Within HSE, titanium at the hafnium position complexed with an interstitial lithium atom in monoclinic hafnium oxide in P2<sub>1</sub>/c, No. 14 (total magnetic moment 1 μB for q = 0 and 2 μB for q = -1) (remark: such barriers missed their lab check, and real ones can be far lower) is found to have a classical e⁻ capture barrier (CCD curve crossing, q<sub>initial</sub> = 0) of 0.00 eV and a Marcus barrier for conduction-band electron capture by the 0 charge state of 0.00 eV.